Computed values

PET-OMat-S+D3(BJ) (machine-learned potential) predicts that the (100) surface of ZnCl2 (space group Pna21) (6.4 Å film) has a surface energy per unit area of 0.24 J m⁻².